First-principles data

Crystal	Theory	Remark	Result
P6/mmm HfB2(0001) on Fd-3m LaRu2(111)	r²SCAN+rVV10	-	work of interfacial separation 4.92 J/m2; shortest interfacial contact distance 2.26 angstrom; CPD 3.43 eV
P4/mmm FePd(100) on P21/c Pt5Se4(001)	r²SCAN+rVV10	-	work of interfacial separation 2.25 J/m2; shortest interfacial contact distance 2.66 angstrom; CPD -1.32 eV
MgH2(100) covered by Ge(100)	r²SCAN+rVV10	-	work of interfacial separation 0.907 J/m2; shortest interfacial contact distance 1.59 angstrom; interfacial dipole 0.496 eV
Cr2O3(0001) covered by Pd(111)	r²SCAN+rVV10	this method failed a lab check: work of separation	work of interfacial separation 1.81 J/m2
Mg(10-10) covered by MgPd(110), lattice match 4	r²SCAN+rVV10	-	work of interfacial separation 1.83 J/m2; shortest interfacial contact distance 2.52 angstrom; CPD 0.577 eV
Zr3GeO8(001) covered by Mo(100)	r²SCAN+rVV10	this method failed a lab check: work of separation	work of interfacial separation 2.37 J/m2
Pmn21 TaIrTe4(001) on Fm-3m Cu(100), fit 3	r²SCAN+rVV10	-	work of interfacial separation 1.09 J/m2; shortest interfacial contact distance 2.46 angstrom; CPD -0.0902 eV
CuAl(001) covered by ScPt(110)	r²SCAN+rVV10	-	work of interfacial separation 2.66 J/m2; shortest interfacial contact distance 2.43 angstrom; CPD -0.796 eV
RbAu(110) covered by RbF(100)	r²SCAN+rVV10	-	work of interfacial separation 0.339 J/m2; shortest interfacial contact distance 2.86 angstrom; interfacial dipole -0.625 eV
MoSe2(0001) covered by Ni3Ge(111)	r²SCAN+rVV10	this method failed a lab check: work of separation	work of interfacial separation 0.918 J/m2
P63mc ZnO(10-10) on Immm Na2PtO2(011)	r²SCAN+rVV10	-	work of interfacial separation 1.70 J/m2; shortest interfacial contact distance 2.11 angstrom; interfacial dipole 3.24 eV
La2O2Se(01-11) covered by SrZn2P2(10-11)	r²SCAN+rVV10	-	work of interfacial separation 1.18 J/m2; shortest interfacial contact distance 2.04 angstrom; interfacial dipole 0.584 eV
SrBi2Ta2O9(100) covered by TiAl3(001)	r²SCAN+rVV10	this method failed a lab check: work of separation	work of interfacial separation 3.72 J/m2
AlAsO4(0001) covered by Rb2S(111)	r²SCAN+rVV10	-	work of interfacial separation 1.23 J/m2; shortest interfacial contact distance 2.19 angstrom; interfacial dipole -3.09 eV
GaP(110) covered by PdGa(110)	r²SCAN+rVV10	this method failed a lab check: work of separation	work of interfacial separation 1.46 J/m2
Li3Sb(111) covered by Al(110), lattice match 2	r²SCAN+rVV10	this method failed a lab check: work of separation	work of interfacial separation 0.813 J/m2